Calculated properties

Task: estimate the r2SCAN meta-GGA result for K$_2$BaYF$_8$ [I-4m2, No. 119].
Answer: formation energy -3.50 eV atom⁻¹

Q: What does r2SCAN meta-GGA give for Ni$_3$ZnGa$_2$ [P4/mmm, No. 123]?
A: The V/N is 11.8 Å^3/atom.